We ran GW (G0W0@LDA) on zinc-blende InP and found that its calculated band gap is 1.0 eV. Experiment gives it a band gap of 1.35 eV (sphalerite, at Γ).
We ran DFT (PBE) on Hf2LaRbS6 (P4/mmm, no. 123) and found that its calculated band gap is 0.4 eV.
We ran DFT (PBEsol) on ordered NiIn0.25Ga0.25Al0.5 (Pmmm, no. 47) and found that its calculated band gap is 0.0 eV.
We ran DFT (PBE) on ordered PbHf0.5Zr0.5O3 (P4/mmm, no. 123) and found that its calculated band gap is 2.4 eV.